PBE+D3(BJ) run on WMo3Se3S3Te2 [Pm] finished: density = 7.351 g/cm³, mean distance to the nearest neighbour = 2.484 Å, lattice constant a = 5.650 Å, lattice constant b = 3.283 Å, lattice constant c = 12.91 Å, β of the conventional cell = 90.55 °
DFT (PBEsol) run on monoclinic W2MoSi4Ge2 [C2], (001) surface, 6.7-Å-thick slab (remark: doubtful: it includes the strain energy of another functional's geometry) finished: surface energy = 1.93 J/m2
HSE06@PBE run on 3R-molybdenum diselenide [R3m], sheet, 1L finished: computed smallest direct gap = 2.184 eV [observed: bulk MoSe2 (P63/mmc): smallest direct gap 1.57 eV (300 K, A exciton transition energy, exciton binding not added)]
PBE0@PBE run on monoclinic ordered MoS1.5Se0.5 [C2/m], sheet, 1L (remark: doubtful) finished: electron affinity = 3.14 eV
DFT (PBEsol) run on layered LiMoO2 [R-3m], (11-20) surface, 4.1 Å film finished: work function = 3.05 eV
DFT-LDA run on hexagonal ZrNiAl [P-62m], (10-10) surface, 17.9-Å-thick slab (remark: doubtful: it includes the strain energy of another functional's geometry) finished: surface energy = 2.57 J/m2
DFT (PBEsol) run on tetragonal AgCuAl2 [P4mm], (110) surface, 5.9-Å-thick slab finished: density of states within about 0.2 eV of the Fermi level = 0.383 states/eV per atom
SCAN run on half-Heusler VCoSb (remark: doubtful) finished: density of states within about 0.4 eV of the Fermi level = 0.828 states/eV per atom, spin polarisation near the Fermi level = 92.78 %, largest spin moment on one atom = 1.449 μB
r2SCAN meta-GGA run on orthorhombic ordered Mg0.5Cd0.5Se [Pmn2_1] finished: computed band gap = 1.98 eV
r2SCAN meta-GGA run on monoclinic copper diphosphide [P2_1/c], (110) surface, 3.5-Å-thick slab finished: surface energy = 0.84 J/m2
PET-OMat-S (machine-learned potential) run on FeCo2Se4 [C2/m], (001) surface, 16.1 Å film finished: surface energy = 0.86 J/m2
PET-MAD-S 1.6 (machine-learned potential) run on rhombohedral Ga2NAs [R3m] finished: volume = 17.2 Å³/atom
PBE+D3(BJ) run on orthorhombic BAl2P2As [Imm2], (100) surface, 3.7-Å-thick slab finished: ionization potential = 5.73 eV
DFT (PBEsol) run on FeB-type lanthanum monosilicide [Pnma], (010) surface, 7.9-Å-thick slab finished: density of states within about 0.2 eV of the Fermi level = 0.764 states/eV per atom
HSE06@PBE run on matlockite (PbFCl), (100) surface, 4.0-Å-thick slab finished: ionization potential = 7.63 eV
PET-OMat-S (machine-learned potential) run on rocksalt aluminum arsenide finished: longitudinal speed of sound in a polycrystal = 5.279 km/s, transverse speed of sound in a polycrystal = 2.953 km/s, elastic Debye temperature = 368.7 K [observed: AlAs (F-43m): longitudinal speed of sound 5.7 km/s (approximate, derived from GaAs/AlAs superlattice line frequencies with elastic model, along growth axis, Raman folded acoustic phonons); AlAs (cubic, F-43m): Debye temperature 417 K (300 K)]
PET-OMAD-S (machine-learned potential) run on cubic Ge5C3 [P-43m] finished: formation energy = 0.56 eV/atom
DFT (PBE) run on Al4BSb5 [Imm2], (100) surface, 8.4 Å film (remark: doubtful: it includes the strain energy of another functional's geometry) finished: surface energy = 0.53 J/m2
rev-vdW-DF2 run on WSeTe [Pnnm], sheet, 2 layers finished: mean distance to the nearest neighbour = 2.607 Å, height between the outermost atoms = 10.69 Å, mean spacing of the layers = 6.898 Å
vdW-DF-cx run on C40 tantalum disilicide, (0001) surface, 13.1-Å-thick slab (remark: doubtful: it includes the strain energy of another functional's geometry) finished: surface energy = 2.75 J/m2
PET-OMat-S (machine-learned potential) run on trigonal GaBN2 [P3m1], neutral N vacancy defect (Vac(N)) (next to 3 B and 1 Ga), supercell size: 36 atoms, reference: pure elements finished: formation energy = 2.76 eV
DFT (PBE) run on monoclinic ordered In0.2Ga0.8As0.6Sb0.4 [Cm] finished: density = 5.235 g/cm³, mean distance to the nearest neighbour = 2.547 Å, lattice constant a = 14.13 Å, lattice constant b = 4.264 Å, lattice constant c = 10.43 Å, β of the conventional cell = 119.6 °
r²SCAN+D3(BJ) run on monoclinic ordered W0.25Mo0.75Te2 [Pm], Sb atom occupying a Te lattice site (Sb(Te)) (site 1 of 8), substitution level 1/16 finished: lattice constant a = 6.339 Å, lattice constant b = 3.503 Å, lattice constant c = 13.66 Å, mean distance from the doped site to its 3 nearest neighbours = 2.742 Å, change in volume per atom = -2.438 %
r2SCAN meta-GGA run on orthorhombic GeS [Pnma], sheet, 3 layers finished: electron effective mass = 1.45 m_e